Computed values

formula  symmetry  case  theory  remark  result
Hf2Si  I4/mcm  (101) surface, 10.0 Å film  DFT-PBE  -  D(E) averaged from about 0.2 eV below to about 0.2 eV above E_F 0.619 states/eV per atom
BiRuO3  R3c  -  DFT (LDA)  doubtful  D(E) averaged from about 0.4 eV below to about 0.4 eV above E_F 0.627 states/eV per atom